Computed values

[r²SCAN with HSE06 band edges] rutile TiO2 (P42/mnm), interstitial B, with the pure elements as reservoirs (remark: a lower state may be missing; not checked against measurements): E_form (E_F at midgap) = -4.62 eV, favored charge state for the Fermi level at the gap center = 3 e
[r²SCAN+rVV10 with HSE06 band edges] monoclinic diarsenic triselenide (No. 14), interstitial ruthenium, at the chemical-potential limit giving the lowest formation energy, Δμ(Ru) = -1.39 eV (elemental reference) (remark: a lower state may be missing; not checked against measurements): E_form (E_F at midgap) = 2.53 eV
[rev-vdW-DF2 with HSE06 band edges] orthorhombic ZrO2 (zirconium(IV) oxide) (No. 29), interstitial argon, chemical potentials referenced to the elemental phases (remark: a lower state may be missing; not checked against measurements): E_form (E_F at midgap) = 6.44 eV, favored charge state for the Fermi level at the gap center = 0.00 e
[rev-vdW-DF2 with HSE06 band edges] A-type lanthanum sesquioxide, lanthanum-site bismuth, chemical potentials referenced to the elemental phases (remark: not checked against measurements): E_form (E_F at midgap) = 5.58 eV, favored charge state for the Fermi level at the gap center = 0.00 e